Computed values

Compound & Space group & System & Theory & Remark & Activation energy of diffusion at a fixed vacancy concentration [eV] \\
\hline
IrO2 & P42/mnm & Bi migration by the vacancy mechanism, on Ir's site, paired with a vacancy of Ir & r2SCAN meta-GGA & this method missed its lab check & 4.53 \\